Formula & Space group & Theory & Result \\
\hline
CuRh$_{4}$Ti$_{5}$ & P4/mmm & r2SCAN & interband ε$_{2}$ at 0.5 eV 80; interband ε$_{2}$ at 0.75 eV 55; interband ε$_{2}$ at 1 eV 32; interband ε$_{2}$ at 1.25 eV 22; interband ε$_{2}$ at 1.5 eV 16; interband ε$_{2}$ at 2 eV 11 \\
ScPd6Pt & P4/mmm & r2SCAN & interband ε$_{2}$ at 0.5 eV 91; interband ε$_{2}$ at 0.75 eV 59; interband ε$_{2}$ at 1 eV 40; interband ε$_{2}$ at 1.25 eV 31; interband ε$_{2}$ at 1.5 eV 26; interband ε$_{2}$ at 2 eV 21 \\
Al$_{5}$RhNiSr & Imm2 & r2SCAN & interband ε$_{2}$ at 0.5 eV 69; interband ε$_{2}$ at 0.75 eV 41; interband ε$_{2}$ at 1 eV 40; interband ε$_{2}$ at 1.25 eV 29; interband ε$_{2}$ at 1.5 eV 19; interband ε$_{2}$ at 2 eV 13 \\
MgGaF6 & Fm-3m & r2SCAN & interband ε$_{2}$ at 0.5 eV 2.6; interband ε$_{2}$ at 0.75 eV 0.57; interband ε$_{2}$ at 1 eV 0.42; interband ε$_{2}$ at 1.25 eV 0.85; interband ε$_{2}$ at 1.5 eV 0.63; interband ε$_{2}$ at 2 eV 0.04 \\
ZnRu$_{5}$Sc$_{2}$B$_{2}$ & P4/mbm & r2SCAN & interband ε$_{2}$ at 3 eV 16; interband ε$_{2}$ at 5 eV 10 \\
LaMgAgGa & F-43m & r2SCAN & interband ε$_{2}$ at 0.5 eV 6.7; interband ε$_{2}$ at 0.75 eV 14; interband ε$_{2}$ at 1 eV 23; interband ε$_{2}$ at 1.25 eV 27; interband ε$_{2}$ at 1.5 eV 34; interband ε$_{2}$ at 2 eV 20 \\
PtIr$_{4}$ & Immm & r2SCAN & interband ε$_{2}$ at 3 eV 17; interband ε$_{2}$ at 5 eV 5.7 \\
Au$_{2}$ZrSc$_{2}$ & P4/mbm & r2SCAN & interband ε$_{2}$ at 0.5 eV 66; interband ε$_{2}$ at 0.75 eV 60; interband ε$_{2}$ at 1 eV 50; interband ε$_{2}$ at 1.25 eV 41; interband ε$_{2}$ at 1.5 eV 32; interband ε$_{2}$ at 2 eV 17 \\
Cu$_{13}$Mg$_{3}$ & P4mm & r2SCAN & interband ε$_{2}$ at 3 eV 9.0; interband ε$_{2}$ at 5 eV 5.8 \\
Ga$_{3}$Cu$_{4}$NiCa$_{2}$ & P$\bar{4}$m2 & r2SCAN & interband ε$_{2}$ at 0.5 eV 87; interband ε$_{2}$ at 0.75 eV 40; interband ε$_{2}$ at 1 eV 28; interband ε$_{2}$ at 1.25 eV 24; interband ε$_{2}$ at 1.5 eV 21; interband ε$_{2}$ at 2 eV 12 \\
AgYGe$_{2}$ & P2$_{1}$/m & r2SCAN & interband ε$_{2}$ at 0.5 eV 37; interband ε$_{2}$ at 0.75 eV 35; interband ε$_{2}$ at 1 eV 40; interband ε$_{2}$ at 1.25 eV 35; interband ε$_{2}$ at 1.5 eV 29; interband ε$_{2}$ at 2 eV 24 \\
Au5AlBi & P4/mmm & r2SCAN & interband ε$_{2}$ at 0.5 eV 122; interband ε$_{2}$ at 0.75 eV 84; interband ε$_{2}$ at 1 eV 60; interband ε$_{2}$ at 1.25 eV 30; interband ε$_{2}$ at 1.5 eV 21; interband ε$_{2}$ at 2 eV 12 \\